formula	case	method	remark	result
amorphous GaZnO_x (Ga/Zn = 2/1)	O atom (neighbours Ga at 1.89 Å (which has 3 O), Ga at 1.89 Å (4 O), Zn at 1.95 Å (4 O); 3.06 Å from the defect) at an O vacancy (charge 0; the missing O was bonded to 3 Ga; nearest metals Ga at 1.3 Å, Ga at 1.8 Å, Ga at 2.9 Å, Zn at 3.4 Å and Ga at 3.5 Å)	r²SCAN	such values missed their lab check; a learned potential made the glass; includes a lasting rearrangement of the glass	quadrupole coupling C_Q of ¹⁷O 3.97 MHz; field-gradient asymmetry η 0.23
amorphous GaZnO_x (Ga/Zn = 5/1)	O atom (bonded to 2 Ga and 1 Zn at 1.81 to 1.94 Å) (the lower in coupling of 2 such), undefected host, quenched structure no. 5	HSE06 on r2SCAN geometries	such values missed their lab check; a learned potential made the glass; the sign means little, as η is near 1	quadrupole coupling C_Q of ¹⁷O 5.03 MHz
amorphous InZnO_x (In/Zn = 1/3)	O atom (bonded to 1 In and 3 Zn; 3.66 Å from the defect) at interstitial H (charge -1; as a hydroxyl; nearest metals Zn at 2.4 Å, Zn at 2.9 Å, In at 2.9 Å, Zn at 2.9 Å and In at 3.0 Å)	HSE06 on r2SCAN geometries	such values missed their lab check; a learned potential made the glass; it may ionize in a larger cell; metals trap two of the electrons, and in HSE06 such forms are almost never as stable as charge +1; includes a lasting rearrangement of the glass	quadrupole coupling C_Q of ¹⁷O -1.68 MHz
amorphous multicomponent oxide with In, Ga and Zn cations in a mole ratio of 5:1:6	O atom (bonded to 2 In and 2 Zn; 3.07 Å from the defect) at an O vacancy holding two H (charge 0; as two H on metals; the missing O was bonded to 4 Zn; nearest metals Zn at 1.9 Å, Zn at 1.9 Å, Zn at 1.9 Å, Zn at 2.2 Å and Ga at 3.5 Å)	r²SCAN	such values missed their lab check; a learned potential made the glass	quadrupole coupling C_Q of ¹⁷O -1.52 MHz; field-gradient asymmetry η 0.64
amorphous InGaO_x (In/Ga = 1/5)	O atom (bonded to 1 In and 2 Ga at 1.85 to 2.16 Å), undefected host, quenched structure no. 6	HSE06 on r2SCAN geometries	such values missed their lab check; a learned potential made the glass	quadrupole coupling C_Q of ¹⁷O 5.75 MHz
amorphous Ga-Zn oxide (Ga:Zn = 1:1)	O atom (bonded to 2 Ga and 2 Zn; 3.53 Å from the defect) at interstitial H (charge -1; as H on metal; nearest metals Zn at 1.6 Å, Zn at 1.8 Å, Ga at 3.1 Å, Ga at 3.2 Å and Zn at 3.3 Å)	r²SCAN	such values missed their lab check; a learned potential made the glass; usually not the lowest form at this charge	quadrupole coupling C_Q of ¹⁷O 1.73 MHz; field-gradient asymmetry η 0.47
amorphous multicomponent oxide with In, Ga and Zn cations in a mole ratio of 1:3:6	O atom (bonded to 1 In, 1 Ga and 1 Zn; 1.65 Å from the defect) at interstitial H (charge -1; as a hydroxyl; nearest metals Zn at 2.4 Å, In at 2.6 Å, Ga at 2.6 Å, Ga at 2.6 Å and Zn at 2.7 Å)	r²SCAN	such values missed their lab check; a learned potential made the glass; metals trap two of the electrons, and in HSE06 such forms are almost never as stable as charge +1	quadrupole coupling C_Q of ¹⁷O 3.95 MHz; field-gradient asymmetry η 0.24
amorphous InGaO_x (In/Ga = 3/1)	O atom (bonded to 3 In and 1 Ga; 3.44 Å from the defect) at interstitial H (charge -1; as a hydroxyl; nearest metals Ga at 2.7 Å, Ga at 2.7 Å, In at 2.8 Å, In at 2.8 Å and Ga at 3.2 Å)	HSE06 on r2SCAN geometries	such values missed their lab check; a learned potential made the glass; metals trap two of the electrons, and in HSE06 such forms are almost never as stable as charge +1; includes a lasting rearrangement of the glass	quadrupole coupling C_Q of ¹⁷O 2.66 MHz
InGaZnO₄ (amorphous, low density, 5.24 g/cm³)	O atom (bonded to 1 In, 1 Ga and 1 Zn; 2.25 Å from the defect) at interstitial H (charge +1; as a hydroxyl; nearest metals Ga at 2.4 Å, In at 2.6 Å, Zn at 2.7 Å, Ga at 2.9 Å and Zn at 3.4 Å)	r²SCAN	such values missed their lab check; a learned potential made the glass	quadrupole coupling C_Q of ¹⁷O 5.21 MHz; field-gradient asymmetry η 0.71
amorphous multicomponent oxide with In, Ga and Zn cations in a mole ratio of 2:1:3	O atom (bonded to 1 In and 3 Zn; 3.36 Å from the defect) at an O vacancy (charge +2; the missing O was bonded to 1 Ga and 3 Zn; nearest metals Zn at 2.2 Å, Ga at 2.2 Å, Zn at 2.2 Å, Zn at 2.6 Å and Ga at 3.2 Å)	r²SCAN	such values missed their lab check; a learned potential made the glass; includes a lasting rearrangement of the glass	quadrupole coupling C_Q of ¹⁷O -1.90 MHz; field-gradient asymmetry η 0.36
amorphous In-Zn oxide (In:Zn = 2:1)	O atom (bonded to 3 In; 2.78 Å from the defect) at an O vacancy holding one H (charge +1; as H on metal; the missing O was bonded to 3 In and 1 Zn; nearest metals In at 1.9 Å, In at 2.3 Å, In at 2.3 Å, Zn at 2.7 Å and In at 3.3 Å)	r²SCAN	such values missed their lab check; a learned potential made the glass	quadrupole coupling C_Q of ¹⁷O 5.19 MHz; field-gradient asymmetry η 0.69
amorphous Ga-Zn oxide (Ga:Zn = 1:5)	O atom (bonded to 1 Ga and 3 Zn; 3.51 Å from the defect) at interstitial H (charge -1; as a hydroxyl; nearest metals Ga at 2.4 Å, Zn at 2.6 Å, Zn at 2.7 Å, Zn at 2.8 Å and Zn at 2.8 Å)	HSE06 on r2SCAN geometries	such values missed their lab check; a learned potential made the glass; metals trap two of the electrons, and in HSE06 such forms are almost never as stable as charge +1; includes a lasting rearrangement of the glass; the sign means little, as η is near 1	quadrupole coupling C_Q of ¹⁷O -2.74 MHz
amorphous Ga2O3	O atom (bonded to 3 Ga at 1.85 to 1.86 Å), defect-free, quenched sample 7	r²SCAN	such values missed their lab check; a learned potential made the glass	quadrupole coupling C_Q of ¹⁷O 3.66 MHz; field-gradient asymmetry η 0.66
amorphous multicomponent oxide with In, Ga and Zn cations in a mole ratio of 4:1:1	O atom (bonded to 3 In and 1 Zn; 2.80 Å from the defect) at interstitial H (charge -1; as a hydroxyl; nearest metals Zn at 2.4 Å, In at 2.5 Å, Zn at 2.7 Å, In at 2.8 Å and In at 3.0 Å)	LAK on r2SCAN geometries	such values missed their lab check; a learned potential made the glass; it may ionize in a larger cell; metals trap two of the electrons, and in HSE06 such forms are almost never as stable as charge +1	quadrupole coupling C_Q of ¹⁷O 3.49 MHz
amorphous In2O3	O atom (bonded to 3 In at 2.02 to 2.15 Å), defect-free, quenched sample 6	r²SCAN	such values missed their lab check; a learned potential made the glass	quadrupole coupling C_Q of ¹⁷O 4.34 MHz; field-gradient asymmetry η 0.70
amorphous Ga-Zn oxide (Ga:Zn = 1:2)	O atom (bonded to 2 Ga and 1 Zn at 1.86 to 2.10 Å), defect-free, quenched sample 6	HSE06 on r2SCAN geometries	such values missed their lab check; a learned potential made the glass	quadrupole coupling C_Q of ¹⁷O 6.44 MHz
amorphous multicomponent oxide with In, Ga and Zn cations in a mole ratio of 1:2:1	O atom (bonded to 2 In and 2 Zn at 2.04 to 2.22 Å), undefected host, quenched structure no. 6	HSE06 on r2SCAN geometries	such values missed their lab check; a learned potential made the glass; the sign means little, as η is near 1	quadrupole coupling C_Q of ¹⁷O -2.13 MHz
amorphous InGaO_x (In/Ga = 2/1)	O atom (bonded to 2 In and 1 Ga; 3.61 Å from the defect) at interstitial H (charge -1; as H on metal; nearest metals In at 1.9 Å, In at 2.0 Å, In at 2.3 Å, Ga at 3.2 Å and In at 3.3 Å)	HSE06 on r2SCAN geometries	such values missed their lab check; a learned potential made the glass; usually not the lowest form at this charge	quadrupole coupling C_Q of ¹⁷O 5.54 MHz
amorphous multicomponent oxide with In, Ga and Zn cations in a mole ratio of 3:2:1	O atom (bonded to 3 In and 1 Ga; 3.17 Å from the defect) at interstitial H (charge -1; as H on metal; nearest metals Zn at 1.6 Å, In at 1.9 Å, In at 2.8 Å, Ga at 3.1 Å and In at 3.4 Å)	LAK on r2SCAN geometries	such values missed their lab check; a learned potential made the glass; usually not the lowest form at this charge; includes a lasting rearrangement of the glass	quadrupole coupling C_Q of ¹⁷O -2.55 MHz
amorphous multicomponent oxide with In, Ga and Zn cations in a mole ratio of 5:1:3	O atom (bonded to 2 In, 1 Ga and 1 Zn; to 1 In, 1 Ga and 1 Zn without the defect; 3.27 Å from the defect) at an O vacancy (charge 0; the missing O was bonded to 2 In and 2 Zn; nearest metals Zn at 1.6 Å, Zn at 1.7 Å, In at 2.0 Å, In at 2.3 Å and Ga at 3.3 Å)	r²SCAN	such values missed their lab check; a learned potential made the glass; the structure isn't a minimum in HSE06; the sign means little, as η is near 1	quadrupole coupling C_Q of ¹⁷O 2.80 MHz; field-gradient asymmetry η 0.90
amorphous multicomponent oxide with In, Ga and Zn cations in a mole ratio of 2:3:1	O atom (neighbours Ga at 1.85 Å (which has 4 O), In at 2.19 Å (6 O), In at 2.43 Å (5 O), In at 2.50 Å (6 O); 2.85 Å from the defect) at interstitial H (charge -1; as H on metal; nearest metals In at 1.7 Å, In at 3.0 Å, Ga at 3.1 Å, Ga at 3.3 Å and Ga at 3.6 Å)	LAK on r2SCAN geometries	such values missed their lab check; a learned potential made the glass; usually not the lowest form at this charge	quadrupole coupling C_Q of ¹⁷O 3.31 MHz; field-gradient asymmetry η 0.70
amorphous multicomponent oxide with In, Ga and Zn cations in a mole ratio of 1:4:1	O atom (of a hydroxyl; neighbours Ga at 1.96 Å (which has 6 O), Zn at 2.01 Å (4 O), Ga at 2.13 Å (5 O); H at 0.983 Å; 0.98 Å from the defect) at interstitial H (charge -1; as a hydroxyl; nearest metals Zn at 2.4 Å, Ga at 2.4 Å, Ga at 2.4 Å, Ga at 2.5 Å and Ga at 2.7 Å)	r²SCAN	such values missed their lab check; a learned potential made the glass; metals trap two of the electrons, and in HSE06 such forms are almost never as stable as charge +1; includes a lasting rearrangement of the glass	quadrupole coupling C_Q of ¹⁷O -4.52 MHz; field-gradient asymmetry η 0.06
amorphous InGaO_x (In/Ga = 1/2)	O atom (bonded to 1 In and 2 Ga; 3.98 Å from the defect) at an O vacancy holding two H (charge 0; as two H on metals; the missing O was bonded to 2 In and 1 Ga; nearest metals Ga at 1.9 Å, Ga at 2.7 Å, In at 2.9 Å, Ga at 3.2 Å and In at 3.3 Å)	r²SCAN	such values missed their lab check; a learned potential made the glass	quadrupole coupling C_Q of ¹⁷O 5.92 MHz; field-gradient asymmetry η 0.32
amorphous InZnO_x (In/Zn = 1/5)	O atom (bonded to 4 Zn at 1.95 to 2.09 Å), undefected host, quenched structure no. 4	HSE06 on r2SCAN geometries	such values missed their lab check; a learned potential made the glass	quadrupole coupling C_Q of ¹⁷O -3.61 MHz